First-principles data

low-cristobalite SiO2(101) with 4.9 NH2 per square nanometre, etch step (*O)3Si(OH) + H2O(g) → (*O)2Si(OH)2 + *OH (H2O breaking the Si-O back bond, with a neighbouring group of the surface as the proton's relay), in-plane cell area of 1.63 nm²; RPBE//r²SCAN+rVV10 (remark: r2SCAN+rVV10 missed its lab check on barriers; a higher saddle may lie on the way; the surface is metastable, as it has a lower form); activation barrier (from the adsorbed state): 2.03 eV; transition-state energy (relative to the separated reactants): 1.77 eV; reverse barrier: 1.29 eV